an N vacancy near the interface of SiO2 on GaN(1-100), 6.2 Å into the GaN from interface 1, at a site bonded to 4 Ga | r2SCAN (remark: one site in one model; shallow levels aren't counted) | stable charge with the Fermi level at the VBM of GaN: 1 e | stable charge with the Fermi level at the CBM of GaN: 0.00 e
Mg_Ga centre near the interface of Al2O3-capped GaN(0001), 3.5 Å from the Al2O3/Ga-face GaN(0001) interface (interface 1), on the GaN side | HSE06 (remark: one site in one model; shallow levels aren't counted) | stable charge with the Fermi level at the VBM of GaN: 1 e | stable charge with the Fermi level at the CBM of GaN: -1 e
O substituted for the threefold N of a dangling bond backed by two Si and one Ga, near the interface of Si3N4 with the polar faces of GaN, 1.4 Å deep in a-Si3N4 on Ga-face GaN (0001), interface 1 | r2SCAN (remark: one site in one model; shallow levels aren't counted; the defect moves or rebonds away from this site; the carrier is trapped on other atoms nearby) | stable charge with the Fermi level at the VBM of GaN: 1 e | stable charge with the Fermi level at the CBM of GaN: 0.00 e